[r2SCAN] Cs2NpO2F4 in C2/m: absolute value of the spin moment μS at the Np site (SOC included) = 0.75 Bohr magnetons, net spin moment μS from a spin-orbit calculation = 0.94 μB per formula unit